orthorhombic Li5NiCl8 (No. 65)
functional: HSE06 hybrid DFT
calculated smallest direct gap: 1.32 eV

Ca3Fe7Si6O24 (P1)
functional: r2SCAN+U
electron effective mass: 21.00 m_e